First-principles data

(100) HfF₄, ligand transfer F* + TiCl4 → Cl* + TiFCl3, which hands Cl to a top Hf atom (originally bonded to 6 F; already with 1 Cl in place of as many F), 1.52 nm² cell; transition-state theory on r2SCAN+rVV10 (remark: this method missed its lab check on barriers; a lower path may exist; the barrier may be largely the molecule's release from another site; the products lie above the transition state); log10(rate/s⁻¹) per free site, from the gas at 1 Torr and 150 °C: -1.7; log10(rate/s⁻¹) per free site, from the gas at 1 Torr and 250 °C: -1.3; log10(rate/s⁻¹) per free site, from the gas at 1 Torr and 350 °C: -1.0; log10 of the surface reaction rate constant in s⁻¹ at 150 °C, from the adsorbed state: 0.9; log10 of the surface reaction rate constant in s⁻¹ at 250 °C, from the adsorbed state: 3.2; log10 of the surface reaction rate constant in s⁻¹ at 350 °C, from the adsorbed state: 4.9